Simulation summary

chalcopyrite magnesium silicon phosphide, uniaxially strained by +0.5% along [100]
functional: DFT (r2SCAN)
electron effective mass m*: 0.35 m_0

C<sub>2</sub>HCl<sub>5</sub> in Pnma, orthorhombic
functional: r²SCAN+D4
electron effective mass m*: 1.77 m_0

beryllium magnesium telluride BeMg<sub>2</sub>Te<sub>3</sub> in Cmc2<sub>1</sub>, orthorhombic
functional: DFT (PBEsol)
remark: doubtful
electron effective mass m*: 0.22 m_0

Sn<sub>2</sub>Ca<sub>4</sub>S<sub>3</sub>O<sub>5</sub> in Pm, monoclinic
functional: WC
electron effective mass m*: 0.32 m_0

C<sub>10</sub>H<sub>4</sub>N<sub>2</sub>S<sub>2</sub> in P2<sub>1</sub>/c, monoclinic, (010) plane strained biaxially by +3%
functional: rVV10
electron effective mass m*: 2.42 m_0

sodium lanthanum thallium sulfide NaLa<sub>2</sub>TlS<sub>4</sub> in P2/m, monoclinic
functional: DFT (PBEsol)
remark: doubtful
electron effective mass m*: 0.85 m_0

InCuSi<sub>2</sub>O<sub>6</sub> in R3, rhombohedral, (0001) plane strained biaxially by -0.5%
functional: DFT (PBEsol)
electron effective mass m*: 0.35 m_0

MnCr2SnO6 in R3
functional: BEEF-vdW
electron effective mass m*: 1.66 m_0

Ta3NbO10 in Cm, +1.6% biaxial strain in the (001) plane
functional: DFT (r2SCAN)
remark: doubtful
electron effective mass m*: 0.47 m_0

SrZnGe2O6 in R-3
functional: PBEsol+D3(BJ)+U
electron effective mass m*: 0.38 m_0

C<sub>20</sub>Cl<sub>14</sub>N<sub>4</sub> in P-1, triclinic, under an applied pressure of 3 GPa
functional: r²SCAN+D3(BJ)
electron effective mass m*: 1.68 m_0

Na3Ba3Sb2Bi in P-62m, +3.6% shear strain between [11-20] and [0001]
functional: MVS
electron effective mass m*: 0.35 m_0